Computed values

trigonal La2O2Se (lanthanum oxyselenide) (#164); r²SCAN; band center of the strongest IR absorption 274 cm^-1; highest infrared intensity among the vibrational modes 2251 km/mol; total intensity of the IR-active modes 4009 km/mol; highest polar LO phonon frequency 524 cm^-1
pyrochroite manganese dihydroxide (#164); r2SCAN+U+rVV10 and HSE06; band center of the strongest IR absorption 416 cm^-1; highest infrared intensity among the vibrational modes 936 km/mol; total intensity of the IR-active modes 2111 km/mol; highest polar LO phonon frequency 3782 cm^-1
chalcopyrite AgGaS2 (I-42d); r²SCAN; band center of the strongest IR absorption 314 cm^-1; highest infrared intensity among the vibrational modes 480 km/mol; total intensity of the IR-active modes 1097 km/mol; highest polar LO phonon frequency 389 cm^-1
Ba2SrS3 (P-3m1); r2SCAN+rVV10 and r2SCAN; band center of the strongest IR absorption 162 cm^-1; highest infrared intensity among the vibrational modes 1232 km/mol; total intensity of the IR-active modes 2184 km/mol; highest polar LO phonon frequency 269 cm^-1
monoclinic MgNi2O6Te (#14); r2SCAN+U and HSE06; band center of the strongest IR absorption 423 cm^-1; highest infrared intensity among the vibrational modes 574 km/mol; total intensity of the IR-active modes 5954 km/mol; highest polar LO phonon frequency 809 cm^-1
Cd2Zn2TeSe3 (C2); r2SCAN+rVV10 and r2SCAN; band center of the strongest IR absorption 181 cm^-1; highest infrared intensity among the vibrational modes 257 km/mol; total intensity of the IR-active modes 1296 km/mol; highest polar LO phonon frequency 233 cm^-1
double perovskite Ba2NbO6Sc; r²SCAN; band center of the strongest IR absorption 212 cm^-1; highest infrared intensity among the vibrational modes 8914 km/mol; total intensity of the IR-active modes 14738 km/mol; highest polar LO phonon frequency 698 cm^-1
trigonal LaO6SbTi (#149); r²SCAN; band center of the strongest IR absorption 405 cm^-1; highest infrared intensity among the vibrational modes 2519 km/mol; total intensity of the IR-active modes 9764 km/mol; highest polar LO phonon frequency 714 cm^-1
tetragonal Bi2IO4Tb (#123); r²SCAN; band center of the strongest IR absorption 258 cm^-1; highest infrared intensity among the vibrational modes 4898 km/mol; total intensity of the IR-active modes 7636 km/mol; highest polar LO phonon frequency 515 cm^-1
triclinic CaCu6La4S10 (#2); r²SCAN; band center of the strongest IR absorption 204 cm^-1; highest infrared intensity among the vibrational modes 1082 km/mol; total intensity of the IR-active modes 7875 km/mol; highest polar LO phonon frequency 335 cm^-1
tetragonal Mn2Na2O3 (#96); r2SCAN+U and HSE06; band center of the strongest IR absorption 316 cm^-1; highest infrared intensity among the vibrational modes 586 km/mol; total intensity of the IR-active modes 3134 km/mol; highest polar LO phonon frequency 640 cm^-1
trigonal BaCoNa2O8V2 (#147); r2SCAN+U and HSE06; band center of the strongest IR absorption 803 cm^-1; highest infrared intensity among the vibrational modes 4905 km/mol; total intensity of the IR-active modes 8917 km/mol; highest polar LO phonon frequency 953 cm^-1
tetragonal Se4SnZn2 (#121); r2SCAN+rVV10 and r2SCAN; band center of the strongest IR absorption 203 cm^-1; highest infrared intensity among the vibrational modes 545 km/mol; total intensity of the IR-active modes 1121 km/mol; highest polar LO phonon frequency 250 cm^-1
orthorhombic Mg3O7Ti2 (#36); r²SCAN; band center of the strongest IR absorption 170 cm^-1; highest infrared intensity among the vibrational modes 2443 km/mol; total intensity of the IR-active modes 16138 km/mol; highest polar LO phonon frequency 797 cm^-1
monoclinic Ba3MgO9W2 (#5); r2SCAN+U and HSE06; band center of the strongest IR absorption 281 cm^-1; highest infrared intensity among the vibrational modes 1768 km/mol; total intensity of the IR-active modes 15840 km/mol; highest polar LO phonon frequency 789 cm^-1
monoclinic PtS4Sn (#12); r2SCAN+rVV10 and r2SCAN; band center of the strongest IR absorption 267 cm^-1; highest infrared intensity among the vibrational modes 281 km/mol; total intensity of the IR-active modes 1249 km/mol; highest polar LO phonon frequency 343 cm^-1